First-principles data

TaN (tantalum mononitride) in P-6m2, WC-type structure, in shear on (10-10) along [0001], other stresses relaxed by RPBE (remark: not checked against measurements) -> engineering shear strain at the peak stress 15 %
gaseous ReCl5⁺, doublet, cation of: rhenium pentachloride by ωB97X-D3(BJ) -> shortest Re-Cl distance (center to ligand) 2.123 Å, longest Re-Cl distance (center to ligand) 2.210 Å, smallest Cl-Re-Cl angle 85 degrees, largest Cl-Re-Cl angle 146 degrees
amorphous SiO2 surface with OH at an areal density of 4.1 nm⁻², intact adsorbed NEt3, coverage 0.69 per nm² by r²SCAN on r²SCAN+rVV10 geometries (remark: one small patch, and a learned potential made the glass; the surface is metastable, as it has a lower form; at best metastable, as a reacted form is lower) -> shift of the vacuum level by the adsorbate (relative to the adsorbate-free surface) -0.46 eV
Ir(111)-(2×2) with 0.25 ML of O in fcc sites, Cl atom (in Cl2Si; bonded to Si) of reacted SiHCl3 (split into Cl2Si (on Ir and O), H (on O) and Cl (on Ir)), coverage 0.98 per nm² by RPBE ΔSCF on r²SCAN+rVV10 geometries (remark: not checked against measurements; other products may be lower) -> core-level Cl 2p3/2 binding-energy shift (relative to Cl bonded to Si in gaseous SiHCl3, after adding the adsorbate-free surface's work function) -2.07 eV